Calculated properties

Q: What does r²SCAN give for Nb3Sb2Te5 (space group I-43m)?
A: The elastic constant (C11) is 178 GPa, the elastic constant (C12) is 58.7 GPa and the elastic constant (C44) is 78.3 GPa.